DFT results

When an O atom (bonded to 1 In, 2 Ga and 1 Zn; to 1 In and 2 Ga without the defect; 3.91 Å from the defect) at an O vacancy holding one H (charge +1; as H on metal; the missing O was bonded to 1 Ga and 2 Zn; nearest metals Ga at 1.7 Å, Zn at 2.2 Å, Zn at 2.3 Å, Ga at 3.2 Å and Ga at 3.4 Å) in InGaZnO₄ with an amorphous structure is calculated with r2SCAN (remark: not checked against measurements; a learned potential made the glass; without the cell's charged background, about 0.2 eV higher per unit of positive charge; with the core hole its sign may differ), the initial-state O 1s core-level shift (CLS) from the mean O binding energy in the defect-free film is 0.26 eV and the initial-state O 1s core-level shift (CLS) from the same atom's binding energy in the pristine structure is 0.41 eV.